Simulation summary

| formula | space group | system | theory | remark | result |
|---|---|---|---|---|---|
| O vacancy–N complex near the amorphous Al2O3/bixbyite In2O3(001) interface | - | 0.1 Å from interface 1 on the amorphous Al2O3 side | HISS | one site in one model; shallow levels aren't counted; includes a wider rearrangement of the stack | stable charge with the Fermi level at the VBM of bixbyite In2O3 3 e; stable charge with the Fermi level at the CBM of bixbyite In2O3 -1 e |
| silicon solute at the Σ11[1-10](113) symmetrical tilt grain boundary in face-centered cubic iridium | - | on the Ir site under the strongest compression, 1 solute/0.86 nm² | r2SCAN | this method missed its lab check | segregation energy from a substitutional site in bulk Ir (negative if bound) -0.03 eV |
| gas-phase reaction GeMe3(iBu) → GeMe3 + iBu | - | - | CCSD(T)//PBE0-D3(BJ) | - | bond dissociation enthalpy at 298 K 329.8 kJ/mol |
| Al-terminated γ-TiAl(110) with one Al atom replaced by Sn at a depth of 2.7 Å | - | indices given with respect to the four-atom unit cell | rev-vdW-DF2 | - | height of Sn above the clean surface's top atoms -2.71 Å; displacement of Sn from the lattice site 0.02 Å; distance from Sn to the nearest Al 2.82 Å; distance from Sn to the nearest Ti 2.89 Å; Bader charge of Sn -1.42 e; largest displacement of a host atom 0.11 Å |
| hydroxylated (111) surface of MgO with a bridging OH coverage of 13.1 nm⁻² | - | Cl atom (bonded to Al; accepting an H bond from O; one of 3 alike) of intact adsorbed AlCl3, at a coverage of 1.09/nm² | r²SCAN ΔSCF on r²SCAN+rVV10 geometries | not checked against measurements | core-level Cl 2p3/2 binding-energy shift (relative to Cl bonded to Al in gaseous AlCl3) -5.92 eV; initial-state part of the Cl 2p3/2 shift (relative to Cl bonded to Al in gaseous AlCl3) -4.78 eV; final-state (screening) part of the Cl 2p3/2 shift (relative to Cl bonded to Al in gaseous AlCl3) -1.14 eV |
| clean (0001)-oriented α-Al2O3 surface | - | O atom (in C2F3O2; bonded to C; accepting an H bond from O) of reacted CF3COOH (split into C2F3O2 (on Al) and H (on O)), at a coverage of 0.73/nm² | HSE06 ΔSCF on r²SCAN+rVV10 geometries | its lab check passed, but had no case like this; other products may be lower; less sure, as electrons probably drifted into a level that the hole pulls down | core-level O 1s binding energy (from the vacuum level of the adsorbate-free surface, calibrated to one measured line) 537.39 eV; core-level O 1s binding-energy shift (relative to the substrate's own line) 2.16 eV |
| vapor-phase elimination of atomic H from SiH3Cl to give SiH2Cl | - | - | ωB97M-V//ωB97X-D3(BJ) | not checked against measurements | bond dissociation energy at 0 K 3.91 eV |
| CSi | No. 186 | interstitial Na at the (5,3) triple Shockley stacking fault on the (0001) plane, 4H polytype, Zhdanov notation read towards the Si face, charge state +1 | HSE06 on r²SCAN geometries (VASP) | not checked against measurements; uncertain by about 0.01 eV from the potential step across the fault | segregation energy (on the lowest site in or beside the fault, negative if bound, from the side of the polar fault on which the guest's energy is lower) 0.193 eV |
| clean Ir-terminated IrSi(101) surface (MnP-type structure) | - | (Si) subsurface layer 0.21 Å below the top layer as cut, p(1×1) cell | LAK + Boltzmann transport | the same calculation in r2SCAN missed its lab check on pure metals | diffuseness 1 - p of electron scattering (share of drift momentum lost, 0 if specular) 0.598; added resistivity times thickness per surface of a thick film (averaged over current directions) 20.70 μΩ cm nm; added resistivity times thickness per surface of a thick film (current along [010]) 0.65 μΩ cm nm; added resistivity times thickness per surface of a thick film (current along [10-1]) 40.81 μΩ cm nm; diffuseness 1 - p of electron scattering (share of drift momentum lost, 0 if specular) (before relaxation) 0.613; added resistivity times thickness per surface of a thick film (if it were fully diffuse) 34.61 μΩ cm nm |
| the gas-phase dissociative ionization e⁻ + AlMe2(SMe) → AlMe(SMe)⁺ + CH3 + 2 e⁻ | - | - | PBE0-D3(BJ)//ωB97X-D3(BJ) | not checked against measurements | thermochemical threshold energy at 0 K 9.90 eV |
| Mo(110)-(2×1) with 0.5 ML of O in threefold hollow sites | - | O atom (bonded to C and Hf; one of 2 alike) of intact adsorbed Hf(OMe)4, at a coverage of 0.89/nm² | PBEsol ΔSCF on r²SCAN+rVV10 geometries | not checked against measurements; the hole is probably overscreened in this small cell | core-level O 1s binding-energy shift (relative to O bonded to C and Hf in gaseous Hf(OMe)4, after adding the adsorbate-free surface's work function) -0.38 eV |
| alpha-quartz O2Si | No. 154 | Os dopant on a Si site (Os_Si), spin state with total moment 2 μB for defect charge -2 and 3 μB for defect charge -3 | r2SCAN | a lower electronic state was found; an unsure charge correction; such values missed their lab check | relaxation energy (charge -2, from the geometry of charge -3) 1.36 eV; Huang Rhys factor (charge -2, from the geometry of charge -3) 45; effective phonon energy (charge -2, along the -2/-3 configuration coordinate) 24 meV; relaxation energy (charge -3, from the geometry of charge -2) 1.48 eV; Huang Rhys factor (charge -3, from the geometry of charge -2) 50; effective phonon energy (charge -3, along the -2/-3 configuration coordinate) 24 meV |
| HfO4Si | No. 141 | S dopant on an O site (S_O) | r²SCAN with HSE06 band edges | an unsure finite-size correction | zero phonon line (electron capture at charge +4) 5.50 eV; relaxation energy (electron capture at charge +4) 2.83 eV; mean phonon energy (electron capture at charge +4) 52 meV; lower bound on the Huang Rhys factor (electron capture at charge +4) 54.4; classical barrier to nonradiative capture (electron capture at charge +4) 0.63 eV; emission width at 300 K (electron capture at charge +4) 1.03 eV |
| Pca2₁ Hf0.5Zr0.5O2 with 6.25% Gd on cation sites, compensated by vacancies on 1.56% of O sites | - | uniform switching with polar-spacer interchange, (111) film, ε_biax = -1%, one quasirandom Hf15Zr15Gd2O63 cell | PBEsol | the same calculation in r2SCAN+rVV10 missed its lab check; real films switch at far lower fields | intrinsic coercive field from the path's steepest slope (forward) 10.0 MV/cm; intrinsic coercive field from the path's steepest slope (backward) 7.4 MV/cm |
| pristine Ru(0001) against a methylated amorphous SiO2 model of SiOCH bearing 2.8 Si-CH3 and 1.4 OH groups per nm² | - | initial uptake of tricarbonyl(trimethylenemethane)ruthenium after the inhibitor butanal (100 Pa; a full layer wherever it stays), precursor partial pressure 10 Pa | transition-state theory on r²SCAN+rVV10 (no better than guessing on published processes) | this method missed its lab check on sticking probabilities; first steps on ideal surfaces, not a film's selectivity; one patch of a glass that a learned potential made; the limits are for a further step that takes 1 s or no time; the slab may have a lower form; this approach missed its lab check on selectivity; uptake on Ru(0001) may be too high; uptake on SiOCH may be too low | lower limit of log10 of the uptake rate on Ru(0001) over that on SiOCH (250 °C) -0.1; lower limit of log10 of the uptake rate on Ru(0001) over that on SiOCH (350 °C) -0.2; upper limit of log10 of the uptake rate on Ru(0001) over that on SiOCH (250 °C) 1.3; upper limit of log10 of the uptake rate on Ru(0001) over that on SiOCH (350 °C) 3.1 |
| a (100) superlattice of rutile TiO2 and SiO2 | - | 2 and 1 cation planes in turn, stress-free, space group Pnnm, the ideal rutile cell's axes | PBEsol on r²SCAN+rVV10 geometries | not checked against measurements | mean Born effective charge of O along a -2.50 e; mean Born effective charge of O along b -2.45 e; mean Born effective charge of O along c -3.23 e |
| Pca2₁ HfO2 with 12.5% Sc on cation sites, compensated by vacancies on 3.12% of O sites | - | (111) thin film under -2% epitaxial strain, equal biaxial, one Hf28Sc4O62 SQS supercell, single-domain, Cartesian 1 along the longest lattice vector of the polar cell, 3 along +P with fluorite as the zero of polarization | r2SCAN | not checked against measurements | elastic constant C44 82 GPa; elastic constant C55 64 GPa; elastic constant C66 109 GPa |
| amorphous Al2O3 on amorphous InGaZn4O7 | - | Al atom (bonded to 5 O at 1.77 to 1.96 Å; 1.8 Å into the amorphous Al2O3 from the interface) in a stack | HSE06 | one small model of the interface | intrinsic-atomic-orbital (IAO) charge of Al (ground state) 1.22 e |
| InGaZnO4 in the amorphous phase | - | Zn atom (neighbours O at 1.92, 2.07, 2.12 and 2.18 Å; H at 1.97 Å; nearest metal Ga at 3.19 Å; 1.97 Å from the defect) at interstitial H (charge 0; as H on metal; nearest metals Zn at 2.0 Å, Ga at 2.5 Å, Zn at 2.6 Å, Ga at 2.8 Å and Ga at 3.2 Å) | LAK on r²SCAN geometries | a learned potential made the glass; the structure isn't a minimum in HSE06; the isotropic part lacks core polarization; this form is never the stable one in HSE06 | isotropic ⁶⁷Zn hyperfine coupling -9.6 MHz; principal ⁶⁷Zn hyperfine value (smallest in size) -2.8 MHz; principal ⁶⁷Zn hyperfine value (middle in size) -12.1 MHz; principal ⁶⁷Zn hyperfine value (largest in size) -14.1 MHz |
| a single Ti adatom at a close-packed step of Cu(100) | - | - | transition-state theory on PBEsol with r²SCAN+rVV10's prefactor | the same calculation in r2SCAN+rVV10 missed its lab check on barriers; the prefactor is assumed, and may be tenfold off | rate per path of descending the step by exchange (25 °C) 2.3e+06 s⁻¹; rate per path of descending the step by exchange (100 °C) 4e+07 s⁻¹; rate per path of descending the step by exchange (250 °C) 1e+09 s⁻¹; rate per path of descending the step by exchange (400 °C) 6.3e+09 s⁻¹ |
| silicon (111) surface with one OH bonded to every outermost atom | - | Si atom (in C3H9Si; bonded to 3 C, and to O of the surface) of the adsorbed product of the step O-H* + SiMe3(NMe2) → O-SiMe3* + HNMe2, at a coverage of 0.87/nm² | PBEsol ΔSCF on r²SCAN+rVV10 geometries | not checked against measurements; an idealized termination; the product may have lower forms | core-level Si 2p3/2 binding-energy shift (relative to Si bonded to N and 3 C in gaseous SiMe3(NMe2)) -0.60 eV |
| Langmuir–Hinshelwood step CuCl(ad) + Al(N(CH3)2)2(ad) → Cu(ad) + Al(N(CH3)2)2Cl(ad) on Al-terminated θ-CuAl2(001) | - | - | optB88-vdW//rev-vdW-DF2 | this method puts whole depositions too far uphill; the surface itself rearranges | reaction energy (each species adsorbed separately) -0.48 eV |
| benzaldehyde adsorbed on β-Si3N4(0001) with 6.0 NH2 and 6.0 NH per nm² | - | adsorbed without dissociation, 0.67/nm² | rev-vdW-DF2//r²SCAN+rVV10 | not checked against measurements | adsorption energy (negative if bound) -0.47 eV |
| amorphous In-Ga-Zn oxide (In:Ga:Zn = 2:1:2) | - | O atom (bonded to 4 In; 2.96 Å from the defect) at interstitial H (charge -1; as a hydroxyl; nearest metals Ga at 2.3 Å, In at 2.4 Å, Zn at 2.7 Å, In at 2.7 Å and Zn at 2.8 Å) | r2SCAN | not checked against measurements; a learned potential made the glass; it may ionize in a larger cell; metals trap two of the electrons, and in HSE06 such forms are almost never as stable as charge +1; without the cell's charged background, about 0.2 eV higher per unit of positive charge; with the core hole its sign may differ | initial-state O 1s binding-energy shift (relative to its element's mean in the defect-free film) 0.48 eV; initial-state O 1s binding-energy shift (relative to the same atom without the defect) -0.18 eV |
| aqueous reaction Si(NH2)3-NHSiH3 + HF + HCl (Si–N cleavage, silicon nitride cluster model) | - | reactants plus 3 explicit H2O, preformed etchant complex conc. 1 M, associative mechanism | LC-ωPBE-D3(BJ)/SMD//B3LYP-D4 | this method missed its lab check; probably overstates the barrier, as another protonated group would leave first; ωB97M-V's Si-N barriers are far below those from measured etch rates | Gibbs energy barrier at 25 °C (largest rise from the reactants or any minimum reached first) 60.5 kJ/mol; log10 of the Eyring rate per bond in s⁻¹ (25 °C, 1 mol/L of preassociated etchant) 2.2 |
| Ge-site-doped SiGe (F-43m) with 7.3×10²⁰ P atoms per cm³ (3.12% of that sublattice) | - | ordered alloy phase, periodic dopants in the neutral charge state, undoped r2SCAN lattice vectors, spin-orbit effects omitted | HSE06 on r²SCAN geometries | not checked against measurements | number of free electrons per dopant 1; calculated band gap of the undoped host 1.091 eV |
| AlLi2Pd | No. 216 | r²SCAN geometry | LAK | - | ballistic conductance per area (across the (001) plane) 0.941 ×10¹⁵ S/m²; ballistic conductance per area (across the (110) plane) 0.894 ×10¹⁵ S/m²; ballistic conductance per area (across the (111) plane) 0.913 ×10¹⁵ S/m² |
| tetragonal HfO2 (P42/nmc) whose cation sites are 6.25% Y and 3.12% Si and whose O sites are 1.56% vacant for charge compensation | - | cell and ions relaxed to zero stress, single Hf29Y2SiO63 SQS cell | PBEsol | the same calculation in r2SCAN+rVV10 missed its lab check | mean static permittivity (at fixed strain) 41.2; lowest principal static permittivity (at fixed strain) 22.8; middle principal static permittivity (at fixed strain) 43.7; highest principal static permittivity (at fixed strain) 57.2 |
| fluorinated monoclinic HfO2(-111), with 18.3 F per nm² | - | reaction Hf(HCOO)2* + 2 F* → Hf vacancy + HfF2(HCOO)2(g) at a top Hf atom (originally bonded to already come out onto the surface, 6.3 Å from its site, and has 6 F), in a rebuilt form of the surface, 1.31 nm² cell | RPBE//r²SCAN+rVV10 | not checked against measurements; the surface has many rebuilt forms, and lower ones may exist; the surface is metastable, as it has a lower form | desorption energy of the etch product 0.96 eV |
| 3C-SiC (F-43m) containing 1.5×10²¹ cm⁻³ of substitutional Ge_C (3.12% of the C sublattice) | - | neutral dopants arranged periodically, fixed undoped r2SCAN cell, without spin-orbit interaction | TASK on r²SCAN geometries | not checked against measurements; the valence band edge is ill-defined | calculated mean energy of the Ge p level in the gap (above the valence band edge) 0.13 eV; calculated bottom of the Ge p level in the gap (above the valence band edge) -0.19 eV; calculated top of the Ge p level in the gap (above the valence band edge) 0.42 eV; filling of the Ge p level in the gap 100 %; share on Ge of the Ge p level in the gap 27 % |
| pristine Co(0001) | - | surface Co atom (bonded to 9 Co, and to Ga of the adsorbate; level with the adsorbate-free surface's top heavy atom; one of 3 alike) beside reacted GaEt3 (split into C4H10Ga (on Co) and C2H5 (on Co)), at a coverage of 1.19/nm² | r²SCAN+rVV10 | other products may be lower | shortest bond length Co-Co 2.39 Å; longest bond length Co-Co 2.47 Å; bond length Co-Ga (to the adsorbate) 2.68 Å |
| breaking of the Zr-O bond in a cluster model of ZrO2, Zr(OH)3-OZr(OH)3, on reaction with H3PO4 in the aqueous phase | - | plus 3 explicit H2O, etchant conc. 1 M, route beginning with attachment of the incoming group to the metal | PBE0-D3(BJ)/SMD//B3LYP-D4 | this method missed its lab check; includes the metal's uptake of water; the metal may hold too few waters; forms with a further bridge, which can be much lower, were left out | Gibbs energy of the third intermediate relative to the separated reactants (with the bond whole and a new group other than water on the metal, 25 °C) -89.4 kJ/mol; Gibbs energy of the fourth intermediate relative to the separated reactants (with the bond whole and a new group other than water on the metal, 25 °C) -98.7 kJ/mol; Gibbs energy of the fifth transition state relative to the separated reactants (Zr-O breaks, 25 °C) -46.7 kJ/mol; Gibbs energy of the product complex relative to the separated reactants (25 °C) -74.7 kJ/mol |